{"compound": "Re at the Σ3 (112)[1-10] symmetric tilt grain boundary of bcc W", "system": "substituting for W 1.4 Å from the boundary plane, one solute atom per 0.74 nm²", "method": "r2SCAN", "remark": "this method missed its lab check", "impurity segregation energy with respect to the substitutional position in bulk W (negative = attractive) [eV]": -0.25}